Computed values

otherwise Cl-covered Si(001)-2×1, reaction AlCl3(g) → AlCl2* + Cl* (dissociative adsorption) at the two atoms of one dimer (bare Si and bare Si), 2.36 nm² cell; r2SCAN+rVV10; length of the new Al-Si bond in the product 2.46 Å; length of the new Cl-Si bond in the product 2.06 Å